r2SCAN+rVV10 gives a Cl atom (bonded to Si; one of 2 alike) of intact adsorbed SiCl2 on clean Si(100)-p(2×2) surface with asymmetric dimers (coverage 0.85 per nm²) (remark: at best metastable, as a reacted form is lower) a Cl–Si bond length of 2.05 angstrom and a perpendicular height above the outermost heavy atom of the adsorbate-free substrate of 2.8 angstrom.

r2SCAN+rVV10 predicts that a Cl atom (in Cl2Si; bonded to Si) of reacted SiCl4 (split into Cl2Si (on O and Ru) and 2 × Cl (on Ru)) on O-precovered Ru(0001) (0.25 ML, hcp sites, 2×2) (coverage 0.99 per nm²) (remark: other products may be lower) has a Cl–Si bond length of 2.04 angstrom and a perpendicular height above the outermost heavy atom of the adsorbate-free substrate of 2.6 angstrom.

r2SCAN+rVV10 gives a Cl atom (in Cl3Si; bonded to Si; one of 3 alike) of reacted SiCl4 (split into Cl3Si (on O) and Cl (on Hf)) on OH-terminated amorphous HfO2 (6.7 OH nm⁻²) (coverage 0.84 per nm²) (remark: one small patch, and a learned potential made the glass; other products may be lower) a Cl–Si bond length of 2.05 angstrom and a perpendicular height above the outermost heavy atom of the adsorbate-free substrate of 1.8 angstrom.